Computed values

Task: estimate the PBEsol on HSE06 geometries result for an N vacancy (charge -3; 5.8 Å into the amorphous Si3N4 from the interface; nearest its centre are Si at 1.7 Å, Si at 1.9 Å and N at 2.5 Å) in a stack of SiO2/Si3N4 (remark: atoms' shifts narrowly missed their lab check; one small model of the interface; atoms move off their sites).
Answer: N 1s ΔBE due to the defect (initial state, single atom, r = 3.0 Å from the defect centre) -1.94 eV, defect-induced initial-state Si 2p binding-energy shift for one atom 3.0 Å from the defect center (lower-valued of 2 site types at that distance) -1.66 eV, initial-state Si 2p BE shift due to the defect for the atom with the higher of 2 distinct values 3.0 Å from its center -1.41 eV, N 1s ΔBE due to the defect (initial state, single atom, r = 3.1 Å from the defect centre) -1.69 eV, N 1s ΔBE due to the defect (initial state, single atom, r = 3.3 Å from the defect centre) -1.47 eV and defect-induced initial-state N 1s binding-energy shift for one atom 3.4 Å from the defect center (lower-valued of 2 site types at that distance) -1.54 eV